Calculated properties

With transition-state theory on HSE06-D3(BJ)//r2SCAN+rVV10, we obtain for (cyclopentadienyl)tris(dimethylamido)hafnium adsorbed on a full inhibitor layer of acetic acid (bound by AcOH + OH* → C2H3O2* + H2O; 3.4 per nm²), less one molecule per cell, on a-SiO₂ slab with 4.1 surface OH per nm² (1.45 nm² cell) (remark: not checked against measurements; one patch of a glass that a learned potential made; the slab has a lower form; with estimated vibrations) an Arrhenius activation energy of molecular desorption at 250 °C of 0.85 eV, a log10 of the rate coefficient for molecular desorption in s⁻¹ at 150 °C of 8.9, a log10 of the rate coefficient for molecular desorption in s⁻¹ at 250 °C of 10.9 and a log10 of the rate coefficient for molecular desorption in s⁻¹ at 350 °C of 12.2.
Calculations on tetraisopropoxohafnium adsorbed on a full inhibitor layer of aniline (bound by aniline → C6H6N* + ½ H2; 1.9 per nm²), less one molecule per cell, on clean (0001) facet of Ru (1.57 nm² cell) with transition-state theory on optB88-vdW//r2SCAN+rVV10 (remark: not checked against measurements; with estimated vibrations) yield an Arrhenius activation energy of molecular desorption at 250 °C of 2.50 eV, a log10 of the rate coefficient for molecular desorption in s⁻¹ at 150 °C of -8.3, a log10 of the rate coefficient for molecular desorption in s⁻¹ at 250 °C of -2.6 and a log10 of the rate coefficient for molecular desorption in s⁻¹ at 350 °C of 1.3.
With transition-state theory on ωB97M-V//r2SCAN+rVV10, we obtain for HfCl4 adsorbed on F/NH-terminated amorphous Si₃N₄ (4.3 F nm⁻², 4.3 NH nm⁻²) (1.16 nm² cell) (remark: not checked against measurements; one patch of a glass that a learned potential made; the slab has a lower form) an Arrhenius activation energy of molecular desorption at 250 °C of 0.96 eV, a log10 of the rate coefficient for molecular desorption in s⁻¹ at 150 °C of 5.3, a log10 of the rate coefficient for molecular desorption in s⁻¹ at 250 °C of 7.5, a log10 of the rate coefficient for molecular desorption in s⁻¹ at 350 °C of 9.0 and a log10 of the rate coefficient for molecular desorption in s⁻¹ at 450 °C of 10.0.
With transition-state theory on rev-vdW-DF2//r2SCAN+rVV10, we obtain for isopropoxodimethylaluminium adsorbed on a full inhibitor layer of (dimethylamino)trimethylsilane (bound by SiMe3(NMe2) + H* → SiC3H9* + C2H7N; 2.7 per nm²), less one molecule per cell, on amorphous Al2O3 with 7.2 OH per nm² (1.11 nm² cell) (remark: not checked against measurements; one patch of a glass that a learned potential made; the slab has a lower form; with estimated vibrations) an Arrhenius activation energy of molecular desorption at 250 °C of 1.98 eV, a log10 of the rate coefficient for molecular desorption in s⁻¹ at 150 °C of -3.0, a log10 of the rate coefficient for molecular desorption in s⁻¹ at 250 °C of 1.5 and a log10 of the rate coefficient for molecular desorption in s⁻¹ at 350 °C of 4.6.
With transition-state theory on optB88-vdW//r2SCAN+rVV10, we obtain for bis(cyclopentadienyl)dihydridomolybdenum adsorbed on a full inhibitor layer of aniline (bound by aniline → C6H6N* + ½ H2; 2.6 per nm²), less one molecule per cell, on clean (110) facet of Mo (1.54 nm² cell) (remark: not checked against measurements; with estimated vibrations) an Arrhenius activation energy of molecular desorption at 250 °C of 2.25 eV, a log10 of the rate coefficient for molecular desorption in s⁻¹ at 150 °C of -8.4, a log10 of the rate coefficient for molecular desorption in s⁻¹ at 250 °C of -3.2 and a log10 of the rate coefficient for molecular desorption in s⁻¹ at 350 °C of 0.2.
Calculations on bis(ethylcyclopentadienyl)ruthenium adsorbed on a full inhibitor layer of benzotriazole (bound by benzotriazole → C6H4N3* + ½ H2; 5.0 per nm²) on bare TiN(100) (1.78 nm² cell) with transition-state theory on r2SCAN+rVV10 (remark: not checked against measurements; with estimated vibrations) yield an Arrhenius activation energy of molecular desorption at 250 °C of 0.57 eV, a base-10 logarithm of the Arrhenius A factor for non-dissociative desorption in s⁻¹ at 250 °C of 18.2, a log10 of the rate coefficient for molecular desorption in s⁻¹ at 150 °C of 11.4 and a log10 of the rate coefficient for molecular desorption in s⁻¹ at 250 °C of 12.7.
Calculations on (cyclopentadienyl)tris(dimethylamido)zirconium adsorbed on a-HfO₂ slab with 6.7 surface OH per nm² (1.19 nm² cell) with transition-state theory on ωB97M-V//r2SCAN+rVV10 (remark: not checked against measurements; includes a rearrangement of the surface; one patch of a glass that a learned potential made) yield an Arrhenius activation energy of molecular desorption at 250 °C of 1.76 eV, a log10 of the rate coefficient for molecular desorption in s⁻¹ at 150 °C of 1.3, a log10 of the rate coefficient for molecular desorption in s⁻¹ at 250 °C of 5.4, a log10 of the rate coefficient for molecular desorption in s⁻¹ at 350 °C of 8.1 and a log10 of the rate coefficient for molecular desorption in s⁻¹ at 450 °C of 10.0.
With transition-state theory on optB88-vdW//r2SCAN+rVV10, we obtain for ethanol adsorbed on a-TiO₂ slab with 4.1 surface OH per nm² (1.46 nm² cell) (remark: not checked against measurements; one patch of a glass that a learned potential made) an Arrhenius activation energy of molecular desorption at 250 °C of 1.05 eV, a log10 of the rate coefficient for molecular desorption in s⁻¹ at 150 °C of 5.1, a log10 of the rate coefficient for molecular desorption in s⁻¹ at 250 °C of 7.5, a log10 of the rate coefficient for molecular desorption in s⁻¹ at 350 °C of 9.2 and a log10 of the rate coefficient for molecular desorption in s⁻¹ at 450 °C of 10.3.
With transition-state theory on HSE06-D3(BJ)//r2SCAN+rVV10, we obtain for tricarbonyl(trimethylenemethane)ruthenium adsorbed on a full inhibitor layer of 3-hexyne (bound by hexyne + H* → C6H11*; 2.8 per nm²), less one molecule per cell, on Cu2O(100) with 5.6 bridging OH per nm² (a model of copper's native oxide) (1.43 nm² cell) (remark: not checked against measurements; with estimated vibrations) an Arrhenius activation energy of molecular desorption at 250 °C of 0.79 eV, a log10 of the rate coefficient for molecular desorption in s⁻¹ at 150 °C of 8.2, a log10 of the rate coefficient for molecular desorption in s⁻¹ at 250 °C of 10.0 and a log10 of the rate coefficient for molecular desorption in s⁻¹ at 350 °C of 11.2.
With transition-state theory on r2SCAN+rVV10, we obtain for tetrakis(dimethylamido)hafnium adsorbed on a full inhibitor layer of HCOOH (bound by HCOOH → CHO2* + ½ H2; 7.4 per nm²), less one molecule per cell, on bare W(110) (1.48 nm² cell) (remark: not checked against measurements; a better pose may have been missed; with estimated vibrations) an Arrhenius activation energy of molecular desorption at 250 °C of 0.83 eV, a base-10 logarithm of the Arrhenius A factor for non-dissociative desorption in s⁻¹ at 250 °C of 19.1, a log10 of the rate coefficient for molecular desorption in s⁻¹ at 150 °C of 9.1, a log10 of the rate coefficient for molecular desorption in s⁻¹ at 250 °C of 11.1 and a log10 of the rate coefficient for molecular desorption in s⁻¹ at 350 °C of 12.3.
With transition-state theory on rev-vdW-DF2//r2SCAN+rVV10, we obtain for 3-hexyne adsorbed on hydroxylated m-ZrO₂(-111) slab carrying 4.5 bridging OH per nm² (1.33 nm² cell) (remark: not checked against measurements) an Arrhenius activation energy of molecular desorption at 250 °C of 0.57 eV, a log10 of the rate coefficient for molecular desorption in s⁻¹ at 150 °C of 10.2, a log10 of the rate coefficient for molecular desorption in s⁻¹ at 250 °C of 11.6, a log10 of the rate coefficient for molecular desorption in s⁻¹ at 350 °C of 12.4 and a log10 of the rate coefficient for molecular desorption in s⁻¹ at 450 °C of 13.0.
Calculations on MoO2Cl2 adsorbed on a full inhibitor layer of acetic acid (bound by AcOH → C2H3O2* + H*; 3.2 per nm²) on bare C54-TiSi2(001) (1.57 nm² cell) with transition-state theory on r2SCAN+rVV10 (remark: not checked against measurements; the slab has a lower form; with estimated vibrations) yield an Arrhenius activation energy of molecular desorption at 400 °C of 1.95 eV, a base-10 logarithm of the Arrhenius A factor for non-dissociative desorption in s⁻¹ at 400 °C of 19.2, a log10 of the rate coefficient for molecular desorption in s⁻¹ at 250 °C of 0.4, a log10 of the rate coefficient for molecular desorption in s⁻¹ at 400 °C of 4.6 and a log10 of the rate coefficient for molecular desorption in s⁻¹ at 550 °C of 7.3.